Computed values

crystal & case & functional & remark & trap energy E$_T$ − E$_V$ for the +2/0 transition, with respect to the a-InGaZnO$_4$ valence band [eV] \\
\hline
vacant O site near the boundary between non-crystalline SiO$_2$ and non-crystalline InGaZnO$_4$ (model 2) & layer: amorphous InGaZnO$_4$, distance from interface 1: 6.6 Å, bonded atoms: 3 Ga + 1 In & HISS & one site in one model; the glass itself may hold the carrier; a nearby site is lower; a lower state of another sort isn't counted; a lower structure may be missing; the same calculation in HSE06 missed its lab check & 2.83 \\